DFT results

Crystal	Symmetry	Functional	Result
tetragonal Nb₄Mo₃Mn	No. 123	r2SCAN	elastic constant (C11) 335 GPa; elastic constant (C12) 109 GPa; elastic constant (C13) 113 GPa; elastic constant (C33) 333 GPa; elastic constant (C44) 47.4 GPa; elastic constant (C66) 53.4 GPa
hexagonal Pd₆GeSb₂	No. 189	r2SCAN	elastic constant (C11) 195 GPa; elastic constant (C12) 137 GPa; elastic constant (C13) 131 GPa; elastic constant (C33) 137 GPa; elastic constant (C44) 30.0 GPa
trigonal Co₂Si₃	No. 164	r2SCAN	elastic constant (C11) 335 GPa; elastic constant (C12) 146 GPa; elastic constant (C13) 129 GPa; elastic constant (C33) 417 GPa; elastic constant (C44) 108 GPa; elastic constant (C14) -4.5 GPa
monoclinic Ag₂Mn₃O₈	No. 12	r²SCAN+U	elastic constant (C46) -17.0 GPa
KLuW2O8	C2/c	r2SCAN	elastic constant (C44) 63.3 GPa; elastic constant (C55) 64.8 GPa; elastic constant (C66) 16.2 GPa; elastic constant (C15) -7.5 GPa; elastic constant (C25) 11.0 GPa; elastic constant (C35) 18.3 GPa
orthorhombic Y₂CoAs	No. 38	r2SCAN	elastic constant (C44) 52.3 GPa; elastic constant (C55) 60.9 GPa; elastic constant (C66) 74.0 GPa
monoclinic Tl₂Nb₃Br₉	No. 12	r²SCAN+rVV10	elastic constant (C11) 34.8 GPa; elastic constant (C12) 25.3 GPa; elastic constant (C13) 12.5 GPa; elastic constant (C22) 28.2 GPa; elastic constant (C23) 9.3 GPa; elastic constant (C33) 40.0 GPa
Y2Pt3Al9	C2/c	r2SCAN	elastic constant (C46) 3.1 GPa